r2SCAN+U gives Fe1 O3 (C2/m, no. 12) a crystal density of 4.06 g/cc and an E_compound − E_competing phases of 440 meV/atom. PBEsol+DMFT at 600 K with a fixed double counting, paramagnetic gives Si1 Ti3 (I4̄, no. 82) (double counting: fixed, bands: pbesol, kelvin: 600) a paramagnetic DMFT band gap of 0.0 eV, a DMFT quasiparticle mass enhancement m*/m_b of 1.22, an electronic specific heat coefficient γ per formula unit from dynamical mean-field theory of 14.9 mJ/(mol K²), a largest long-lived local moment of the paramagnet along a single axis from dynamical mean-field theory of 0.19 Bohr magnetons and a largest unscreened (instantaneous) local moment along one axis within DMFT of 1.67 Bohr magnetons. r2SCAN+rVV10 gives In2 O6 Sn1 Zn1 (R3, no. 146) a calculated bandgap of 1.51 eV. r2SCAN+rVV10 predicts that Cu2HgSn2O4 (Cm) has a volume of 13.4 Å3/atom. r2SCAN gives Fe2 O5 Zr1 (C2/c, no. 15) a bulk modulus K of 189 GPa. r2SCAN gives C8 Fe8 Lu7 Zr1 (P4̄m2, no. 115) a net magnetic moment μ of 0.00 μB per atom. r2SCAN+rVV10 predicts that As1 S5 Y1 Zr1 (Pna2₁, no. 33) has a volume of 20.2 Å3/atom. r2SCAN gives As4 Co1 La2 (Pm, no. 6) a shear modulus of elasticity of 43 GPa and a modulus of elasticity of 108 GPa.